Calculated properties

compound, symmetry, system, method, result
CuNi6Mn, P4/mmm, -, HSE12, average volume per atom 11.7 Å3/atom
Pd5Eu, F-43m, -, PBEsol, magnetic moment 1.09 μ_B/atom
WNb3C2N2, P3m1, -, WC, calculated band-gap energy 0.00 eV
SnSr3Te4, Pmm2, uniaxial strain ∥ [001]: +1%, HLE17, calculated minimum direct band gap 1.395 eV
Zn2AuCaGe, I4mm, -, PET-OMat-S (machine-learned potential), GH 22.40 GPa; E_VRH 60.43 GPa; second-order elastic constant C11 88.60 GPa; second-order elastic constant C12 42.67 GPa; second-order elastic constant C13 60.78 GPa; second-order elastic constant C33 107.4 GPa
In2Ga2As3Sb, P3m1, -, PET-OMat-S (machine-learned potential), second-order elastic constant C44 22.98 GPa; Hill-averaged Poisson ratio 0.266; empirically predicted hardness HV 4.067 GPa; longitudinal sound velocity vl (polycrystalline) 4.013 km/s; shear sound speed (polycrystalline) 2.267 km/s; Debye temperature ΘD from the average sound velocity 246.2 K
In2Ga2ZnCuO8, Pm, -1% uniaxial strain along [010], r2SCAN, a 5.852 Å; lattice parameter b 3.330 Å; c 8.598 Å; D_calc 6.373 g/cc; avg. NN distance rNN 1.973 Å; shortest O nearest-neighbour distance 1.919 Å
Ba3ScMn2O9, P-3m1, -, AM05, magnetic moment 0.00 μ_B/atom